{"compound": "BaFe4O7", "space_group": "P63/m", "system": "+0.75% uniaxial strain along [1-100]", "method": "HSE12", "remark": "not the ground state", "calculated band gap [eV]": 3.3}
{"compound": "Ru4Rh3 intermetallic", "space_group": "I4/mmm, tetragonal", "method": "v2-sregTM", "calculated band gap [eV]": 0.0}
{"compound": "Cd4SnSiO8", "space_group": "P2/m", "system": "at 3 GPa", "method": "HSE06@PBE", "calculated band gap [eV]": 2.3}
{"compound": "potassium gold cadmium sulfide KAuCdS2", "space_group": "P2/c, monoclinic", "system": "+1% axial strain along [100] at fixed cross-section", "method": "DFT-PBEsol", "calculated band gap [eV]": 2.0}
{"compound": "titanium gallium nitride Ti3GaN2", "space_group": "P63/mmc, hexagonal", "system": "at a pressure of 2.5 GPa", "method": "DFT-HSE06", "calculated band gap [eV]": 0.0}
{"compound": "cobalt rhodium vanadium sulfide Co4RhVS8", "space_group": "R3m, rhombohedral", "method": "DFT-HSE06", "calculated band gap [eV]": 0.0}
{"compound": "Ta3NbCo8Ga4", "space_group": "Pm-3m", "system": "no spin", "method": "DFT-r2SCAN", "calculated band gap [eV]": 0.0}
{"compound": "F6NO2P", "space_group": "C2/m, monoclinic", "system": "+2% (001) biaxial strain", "method": "B1WC", "calculated band gap [eV]": 5.4}
{"compound": "O2Si", "space_group": "Cc, monoclinic", "system": "+1.5% equibiaxial strain in (001), other strain components zero", "method": "r2SCAN0", "calculated band gap [eV]": 8.4, "experimental value": "unstrained O2Si (quartz, P3121): band gap = 9.0 eV (approximate)"}
{"compound": "MnSe", "space_group": "P-3m1", "method": "rev-vdW-DF2+SOC", "remark": "not the ground state", "calculated band gap [eV]": 0.0, "experimental value": "MnSe (NaCl type, Fm-3m): band gap = 2.5 eV"}
{"compound": "W2Au10Zn3Pd intermetallic", "space_group": "Amm2, orthorhombic", "system": "-1.5% (001) biaxial strain", "method": "DFT-r2SCAN", "calculated band gap [eV]": 0.0}
{"compound": "UPt4B", "space_group": "P6/mmm", "method": "HISS", "calculated band gap [eV]": 0.0}
{"compound": "GdScCu4 intermetallic", "space_group": "Pnnm, orthorhombic", "method": "DFT-HSE06", "calculated band gap [eV]": 0.0}
{"compound": "Ga2Al2N3Sb", "space_group": "R3m", "method": "DFT-HSE06", "calculated band gap [eV]": 0.0}
{"compound": "CTe2", "space_group": "Pbcn, orthorhombic", "method": "evGW@r2SCAN", "calculated band gap [eV]": 2.7}
{"compound": "sodium niobium fluoride NaNbF3", "space_group": "Imma, orthorhombic", "method": "DFT-PBEsol", "remark": "doubtful: the cells may be in different spin or electronic states, so their differences needn't come from the stated change", "calculated band gap [eV]": 0.0}